Simulation summary

At the r2SCAN level, the Si_Al substitutional defect at the Al3Sc(111)/Ti(0001) coincidence-lattice interface (Γ = 1/0.87 atoms/nm², 1:4 interface supercell, twisted by 0°, Ti lattice strained -1.6% and -1.6%) (remark: not checked against measurements; an idealized interface, with no sites tried inside the Ti; a lower structure may exist; a lower, rearranged form isn't counted; the conductor would break within itself first) shows a free-surface segregation energy from a substitutional site in bulk Al3Sc (negative if bound) (solute on the Ti fracture surface) of 0.48 eV.